First-principles data

When trigonal Mg$_2$Al$_2$S$_3$Te$_2$ in P-3m1 is calculated with r2SCAN+D3(BJ), the m$_e$* is 0.34 m0. We ran DFT-r2SCAN on monoclinic Li$_2$AgTaSeS$_3$ in Cc (remark: doubtful) and found that its m$_e$* is 3.19 m0. We ran DFT-r2SCAN on tetragonal Ca$_4$Bi$_2$O in I4/mmm (+0.5% uniaxial strain along [100]) and found that its m$_e$* is 0.24 m0. When 1T-Gd2CCl2 in P-3m1 is calculated with LDA+U (remark: doubtful: the gap is so narrow that the bands may be inverted), the m$_e$* is 0.24 m0.